Within r2SCAN, LuTiB4 in P6/mmm, #191 is found to have a shear modulus of 229 GPa and an elastic modulus (E) of 509 GPa.
Within r2SCAN, Sc11Se12 in Cmmm, #65 is found to have a compression modulus of 80 GPa.
CuHg2InSe4 in I-42m (temperature: 300) was studied in r2SCAN (remark: without scattering by electrons), where its highest principal lattice thermal conductivity (LTC) at 300 K from an r2SCAN phonon BTE calculation equals 1.36 W m-1 K-1, its average lattice thermal conductivity κ_L at 300 K without isotope scattering (Boltzmann transport equation, r2SCAN) equals 1.23 W m-1 K-1, its aa component of the lattice thermal conductivity tensor at 300 K (BTE with r2SCAN force constants) equals 1.36 W m-1 K-1, its lattice contribution to the thermal conductivity along b at 300 K (Boltzmann transport, r2SCAN meta-GGA) equals 1.36 W m-1 K-1 and its κ_L,c(300 K) from DFT (r2SCAN) + phonon BTE equals 0.94 W m-1 K-1.
Within r2SCAN, a (121)-oriented surface of SrMg5Al2 in Immm, #71 is found to have a WF of 3.7 eV.
Within r2SCAN with the gap of HSE06, with independent particles, RbTl3(TeO3)2 in P321, #150 is found to have an extinction coefficient k of the film at 532 nm of 0.00 and a film n at 532 nm of 2.14.
Within PBEsol, harmonic, BaAu2 in P6/mmm (element: Ba) is found to have a lowest Γ-point optical phonon frequency (PBEsol, negative if imaginary) of 45 cm^-1, an ω_max(Γ) (PBEsol, no NAC) of 113 cm^-1, a lowest cell-doubling zone-boundary phonon frequency from PBEsol (imaginary frequencies given as negative) of 16 cm^-1, a most negative phonon frequency (PBEsol, 0 if no imaginary modes) of 0 cm^-1, a highest phonon frequency calculated with PBEsol of 127 cm^-1 and a centroid of the PBEsol phonon density of states of 72 cm^-1.
Within r2SCAN, a (100)-oriented surface of Zr2CoGa8 in P4/mmm, #123 (non-spin-polarized) is found to have a surface energy of 1.2 J m-2.
BaLa2PtO5 in P4/mbm, #127 was studied in r2SCAN, where its aa component of the lattice thermal conductivity tensor at 300 K (BTE with r2SCAN force constants) equals 2.46 W m-1 K-1, its lattice contribution to the thermal conductivity along b at 300 K (Boltzmann transport, r2SCAN meta-GGA) equals 2.46 W m-1 K-1, its κ_L,c(300 K) from DFT (r2SCAN) + phonon BTE equals 2.76 W m-1 K-1, its κ-weighted median phonon MFP (r2SCAN, BTE, 300 K) equals 7.1 nm, its average lattice thermal conductivity κ_L at 300 K without isotope scattering (Boltzmann transport equation, r2SCAN) equals 2.57 W m-1 K-1 and its Γ_4ph/Γ_total of heat-carrying phonons at 300 K (r2SCAN, BTE) equals 12.0 %.
rock-salt ScBi was studied in r2SCAN+rVV10, where its theoretical bandgap equals 0.0 eV.
The (123) surface of Ca5Bi6O8Cl12 in Immm was studied in r2SCAN, where its surface energy equals 0.5 J m-2.
Within HSE06, diopside (CaMgSi2O6) is found to have a high-frequency dielectric constant of 2.77, a frequency of the lowest Γ-point optical mode of 111 cm^-1 and a highest phonon frequency at Γ with the non-analytical term correction of 1141 cm^-1.
La3GeN in Pm-3m, #221 was studied in r2SCAN+rVV10, where its magnetization M equals 0.0 Bohr magnetons per atom.
MnPd15Au4 in P4/mmm, #123 was studied in Meep, on r2SCAN, where its extinction ratio of the wire grid at 193 nm equals 9.8 dB and its 193 nm transmittance as a wire-grid polarizer equals 22 %.
A (20-21)-oriented surface of Ca2Pt6As3 in P-62m, #189 was studied in r2SCAN, where its surface energy equals 1.1 J m-2.
Pd3Ge2 in Cmcm, #63 was studied in r2SCAN, where its cell volume per atom equals 16 A^3/atom.
SrY2Se4 in Pnma was studied in r2SCAN+rVV10, where its compression modulus equals 56 GPa.